First-principles data

When a short-circuited TiN(111)/Hf0.5Zr0.5O2(001)/TiN(111) capacitor with a polar Pca2_1 film and Ti-terminated electrodes (8 cation planes thick, ordered alloy, rock-salt TiN strained to fit the film, single domain, polarization counted from cubic fluorite, with Si in place of all the outermost cations at its top interface, at the top electrode) is calculated with TASK on r2SCAN+rVV10 geometries (remark: the same calculation in r2SCAN+rVV10 missed its lab check; an interface reacted; includes any change in the interface's bonding), the change in electron Schottky barrier height on polarization reversal (P away from minus toward the electrode) is 1.22 eV.